## CaZrP2O8 (C2/m)
r²SCAN results
remark: without LO-TO splitting
highest phonon wavenumber at q = 0 (without LO–TO splitting): 1218 cm-1

## AsBaO₆V (#149)
r²SCAN results
remark: without LO-TO splitting
highest phonon wavenumber at q = 0 (without LO–TO splitting): 735 cm-1